DFT results

r2SCAN+D3(BJ) gives Cs2NaInBr3Cl3 (Fmm2) (remark: doubtful: the cell and its end members may not have kept one structure) an energy of mixing from Cs2NaInCl6 and Cs2NaInBr6 in the Fm-3m structure of 5.259 meV/atom.